Q: What does RPBE on r²SCAN geometries give for vacancy-mediated migration of Co in Ta (Im3̄m) (substitutional on the Ta site, paired with V_Ta)?
A: The magnetic moment of Co in the lowest-energy state is 0.0 μB.

Task: estimate the PBEsol on r²SCAN geometries result for a Co_Ta center in Ta₂C (P3̄m1).
Answer: local magnetic moment on Co 0.0 μB

Q: What does optB86b-vdW on r²SCAN geometries give for a Co_W center in WSi₂ (I4/mmm)?
A: The local magnetic moment on Co is 0.62 μB.

Q: What does r2SCAN give for cobalt on the ruthenium sublattice at the γ_us configuration for (101̄0) slip by 1/3[1̄21̄0] in Ru (P6₃/mmc)?
A: The local magnetic moment on Co in the site adjacent to the fault plane is 1.87 μB and the magnetic moment of Co far from the fault is 1.54 μB.

Q: What does RPBE on r²SCAN geometries give for a Co_W center in W (Pm3̄n) (energetically preferred site among the inequivalent ones)?
A: The local magnetic moment on Co is 0.57 μB.

Q: What does PBEsol on r²SCAN geometries give for vacancy-mediated migration of Co in ScAl₃ (Pm3̄m) (substitutional on the Al site, paired with V_Al)?
A: The magnetic moment of Co in the lowest-energy state is 0.0 μB.